DFT results

crystal & system & theory & activation entropy at 298 K and 1 bar relative to the separated reactants on the singlet surface [J/(mol K)] & ΔZPVE from the separated reactants to the singlet TS [kJ mol⁻¹] \\
\hline
the gas-phase protolysis Ru(acac)2(CO)2 + N2H4 → Ru(NH2NH)(acac)(CO)2 + Hacac & Hacac: acetylacetone (enol), acac: acetylacetonate & ωB97X-D3(BJ) & -175.4 & 1.8 \\
gas-phase addition pathway from OsO4 + HBr to OsO3(OH)Br & - & ωB97X-D3(BJ) & -128.3 & 0.3 \\
the gas-phase ligand exchange Ni(CH2CHCH2)Cp + SiH(CH3)3 → NiHCp + Si(CH2CHCH2)(CH3)3 & - & ωB97X-D3(BJ) & -177.7 & 2.5 \\
the gas-phase oxidative addition Mo(C6H6)(CO)2 + CH3CH2I → Mo(C2H5)(C6H6)I(CO)2 & - & ωB97X-D3(BJ) & -183.8 & 0.9 \\